Calculated properties

According to DFT-r2SCAN, diffusion of interstitial Nb in Ta2AlC [No. 194] has a magnetic moment of Nb (at the transition state) of 0 μB, a relaxation volume (at the transition state) of 19.4 Å³, a shortest Nb-Al distance (at the transition state) of 2.55 Å and a shortest Nb-Ta distance (at the transition state) of 2.66 Å.